| Crystal | Symmetry | Case | Theory | Remark | Result |
|---|---|---|---|---|---|
| an extra Ir atom in amorphous Ru50Ta50 | - | relaxed from the largest voids, mean over sites | DFT (r2SCAN) | a learned potential made the glass | Bader partial charge of iridium at the transition state of the lowest-activation-energy hop -1.35 e; VB(Ir) at the TS of the lowest-Ea hop 20.0 Å^3; magnetic moment of Ir at the saddle point of the lowest-barrier hop 0.0 μB; dNN(Ir) at the saddle point of the lowest-barrier hop 2.48 Å |
| surface reaction cyclo[CH(SiI)CHCHCHCH]* → cyclo[CH(Si)CHCHCHCH]* + I* on a C54-TiSi2(111) surface terminated by Si | - | - | rev-vdW-DF2 | not checked against measurements | ΔE of reaction with adsorbates at infinite separation -0.18 eV |
| tetragonal (P42/nmc) HfO2 with Tm on 12.5% of the cation sites and compensating vacancies on 3.12% of the O sites | - | stress-free, one quasi-random Hf28Tm4O62 cell | DFT (LDA) | the same calculation in r2SCAN+rVV10 missed its lab check; the tetragonal cell is distorted, and is tetragonal only on average; the cell is held, and may deform if free; nearer to cubic than to tetragonal | mean static dielectric constant at fixed strain 29.7; smallest principal component of the clamped static dielectric tensor 24.5; intermediate principal component of the static permittivity tensor (clamped) 27.6; highest principal static relative permittivity at constant strain 36.9 |
| gas-phase reaction GeH3(OMe) → GeH4 + HCHO | - | - | r2SCAN-D4//PBE0-D3(BJ) | not checked against measurements; a structure keeps a stray imaginary mode | one-step activation enthalpy at 298 K 266.4 kJ/mol |
| bare Ru(0001) | - | reaction NMe3 → C3H8N* + H* (by C-H scission; NMe3 = trimethylamine), 1.01 nm² cell | rev-vdW-DF2//r2SCAN+rVV10 | r2SCAN+rVV10 missed its lab check on barriers | surface reaction barrier starting from the adsorbed state 0.64 eV; apparent barrier (transition state vs. separated reactants) -0.64 eV |
| the gas-phase reaction TiCp(NMe2)3 + NH3 → TiCp(NH2)(NMe2)2 + HNMe2 | - | - | transition-state theory on ωB97M-V//PBE0-D3(BJ) | not checked against measurements; the barrier from the reactants' complex may be much higher | log10 k_eff (s⁻¹) per molecule at 100 Pa co-reactant pressure and 200 °C -7.1; log10 k_eff (s⁻¹) per molecule at 100 Pa co-reactant pressure and 300 °C -5.6; log10 k_eff (s⁻¹) per molecule at 100 Pa co-reactant pressure and 400 °C -4.5 |
| a-InGaZnO (In:Ga:Zn = 3:2:1) | - | O atom (bonded to 2 In and 2 Ga; 3.45 Å from the defect) at an O vacancy (charge +2; the missing O was bonded to 2 In and 1 Zn; nearest metals In at 2.3 Å, In at 2.6 Å, Zn at 2.8 Å, Ga at 2.9 Å and Ga at 3.4 Å) | DFT (r2SCAN) | not checked against measurements; a learned potential made the glass; without the cell's charged background, about 0.2 eV higher per unit of positive charge; with the core hole its sign may differ | initial-state contribution to the O 1s binding energy shift from the average over O atoms in the defect-free film 0.41 eV; O 1s binding energy shift without final-state effects, relative to the same atom in the absence of the defect 0.06 eV |
| a-InGaZnO (In:Ga:Zn = 2:1:1) | - | O atom (bonded to 2 In and 1 Ga; 1.84 Å from the defect) at an O vacancy holding two H (charge +2; as one H on metal and a hydroxyl; the missing O was bonded to 3 In; nearest metals In at 1.9 Å, In at 2.1 Å, In at 2.3 Å, In at 3.1 Å and Ga at 3.3 Å) | DFT (r2SCAN) | not checked against measurements; a learned potential made the glass; without the cell's charged background, about 0.2 eV higher per unit of positive charge; with the core hole its sign may differ | initial-state contribution to the O 1s binding energy shift from the average over O atoms in the defect-free film 0.12 eV; O 1s binding energy shift without final-state effects, relative to the same atom in the absence of the defect 0.23 eV |
| substitutional fluorine impurity (F_O) in low-density (5.53 g cm⁻³) amorphous InGaZnO4 | - | at an O site originally bonded to Ga at 1.86 Å, Zn at 1.96 Å, In at 2.11 Å | hybrid DFT (HSE06) | a learned potential made the glass; not checked against measurements; one site in one model; includes a lasting rearrangement of the glass | trap depth Ec − Et (+1/−1) -0.26 eV |
| β-Si3N4(0001) with 6.0 NH2 and 6.0 NH per nm² | - | band of the N-H stretch of hydrogen-bonded NH2 bonded to Hf and Si (one mode per cell) at the reacting site after the step N-HfCl3* + NH3 → N-HfCl2(NH2)* + HCl (earlier: HfCl4 binds at N-H and loses Cl as HCl), 1.5 nm² cell | r2SCAN+rVV10 | such values missed their lab check in r2SCAN+rVV10; the product may have lower forms; rough for a hydrogen-bonded group | anharmonic frequency (Morse estimate) 3003 cm⁻¹ |
| bilayer of WSSe (S-W-Se from the bottom) on MoSSe (Se-Mo-S from the bottom) in AbA AcA stacking | - | sites lettered from the bottom, anions in capitals, strained to a common lattice | r2SCAN+rVV10 | not checked against measurements | relative stacking energy (AbA BaB set to zero) 70.40 meV per unit cell; vertical separation between the closest atomic planes of neighboring layers 3.673 Å; electrostatic potential step Δφ across the slab (vacuum above minus below) -8.1 mV |
| aqueous half-reaction [MoCl5(H2O)] + e⁻ ⇌ [MoCl5(H2O)]⁻ | - | - | r2SCAN-D4/SMD//B3LYP-D4 with no outer waters and a literature proton hydration energy | the same calculation in ωB97M-V/SMD missed its lab check; the method's mean absolute error on like measurements is 0.26 V | standard electrode potential relative to the standard hydrogen electrode (SHE) 1.27 V |
| the gas-phase silylation BBr3 + SiH4 → BBr2SiH3 + HBr | - | - | ωB97X-D3(BJ) | - | new B–Si bond length in the first product 2.01 Å; MBO(B–Si) for the new bond in the first product 0.97; first product's Hirshfeld charge on boron 0.03 e; r(H–Br) for the bond formed in the second product 1.42 Å; Mayer's bond order for the new hydrogen-bromine bond in the second-listed product 0.99 |
| bromine transfer from adsorbed SiBr2I to the Si-terminated TiSi(210) surface (b < c < a setting) to form adsorbed SiBrI | - | - | optB88-vdW//rev-vdW-DF2 | not checked against measurements | ΔE of reaction with adsorbates at infinite separation -0.25 eV |
| cubic Cu (copper) | Fm-3m, #225 | (111) cleavage with Sc replacing Cu atoms at the fracture plane, 4.52 Sc per nm² or 1 per 4 primitive cells of the plane, neutral cell, cut between atomic planes 2.06 Å apart | RPBE on rescaled r2SCAN geometries | not checked against measurements | rigid ΔW_sep per Sc atom (doped minus pure crystal) -0.16 eV; maximum traction under rigid separation (estimated at the r2SCAN peak-traction opening) 15.8 GPa; estimated change in peak cohesive stress (σ_max − σ_max,pure)/σ_max,pure at the r2SCAN peak-traction opening -8.8 % |
| amorphous SiO2 with 4.1 OH per nm² | - | reaction O-H* + MoCp2H2 → O-MoH(C5H5)2* + H2 (MoCp2H2 = bis(cyclopentadienyl)dihydridomolybdenum) at a full inhibitor layer of bis(dimethylamino)dimethylsilane (bound by SiMe2(NMe2)2 + H* → SiC4H12N* + C2H7N; 2.1 per nm²), less one molecule per cell,, 1.45 nm² cell | r2SCAN+rVV10 | not checked against measurements; a spectator ligand has slipped on or left its metal; includes a rearrangement of the surface; one patch of a glass that a learned potential made; the reference layer relaxed to a lower form; the slab has a lower form | apparent barrier (transition state vs. separated reactants) 1.91 eV; surface reaction barrier starting from the adsorbed state 2.66 eV; shift of the transition-state energy by the inhibitor, inhibited less uninhibited surface, each at its best site 1.70 eV |